Calculated properties

As, freestanding sheet, +2% biaxial strain in its plane
functional: DFT (LDA)
average nearest-neighbor distance: 2.446 Å
geometric thickness (center to center of the outermost atoms): 2.390 Å
shortest As–neighbor distance in the first coordination shell: 2.446 Å
maximum first-shell As–neighbour separation r_max: 2.517 Å